Simulation summary

low-density a-InGaZnO₄ (ρ = 5.53 g/cm³), In atom (with a share of the trapped electrons; neighbours O at 2.07, 2.21, 2.29 and 2.32 Å; nearest metal Zn at 2.80 Å; 1.55 Å from the defect) at an O vacancy (charge 0; the missing O was bonded to 2 In and 2 Zn; nearest metals In at 1.6 Å, In at 1.9 Å, Zn at 2.4 Å, Zn at 3.1 Å and Ga at 3.6 Å) by r2SCAN ΔSCF (remark: not checked against measurements; a learned potential made the glass) -> In 3d core-level binding energy shift relative to the In average in the defect-free film -0.52 eV